{"formula": "C₉H₈ClNO₃", "sg": "P1̄", "xc": "HSE06+D3", "maximum first-shell bond length around nitrogen [Å]": 1.373}